{"compound": "ZrCl2 on the Al-terminated (110) surface of D0₂₃ ZrAl3", "method": "rev-vdW-DF2", "shortest Zr–Al bond length between adsorbate and surface [Å]": 2.82, "shortest Cl–Al bond length between adsorbate and surface [Å]": 2.54, "longest Zr-Cl bond length in the adsorbate [Å]": 2.48}